Calculated properties

compound  case  theory  remark  kL (T = 200 K) [W/m·K]  kL (T = 400 K) [W/m·K]  kL (T = 600 K) [W/m·K]
alpha-Al2O3  Bi on Al's site, charge +2, no free-carrier scattering, 1e20 defects/cm³, averaged over directions  PBEsol (partly with r2SCAN force constants) + T-matrix and Boltzmann transport  the same calculation in r2SCAN missed its lab check on dopants that give free carriers; the defect's scattering is probably a little low; may not be converged in the phonon mesh  34.2  18.0  12.7